DFT results

monoclinic H2Na2OS (Pm) / PBE / avg. 1NN shell distance (Na site) 2.341 Å